Computed values

Calculations on the N_O–Si_Y complex in cubic yttria (charge +4, C1 symmetry) with HSE06 at r2SCAN's lattice yield an average distance between the defect Si atom and 3 neighboring O atoms of 1.634 Å and an average distance between the defect N atom and 2 neighboring O atoms of 1.446 Å.

With HSE06 at r2SCAN's lattice, we obtain for the Si_Al–V_La complex in rhombohedral LAO (charge -2, C1 symmetry) an average distance between the defect Si atom and 3 neighboring O atoms of 1.787 Å.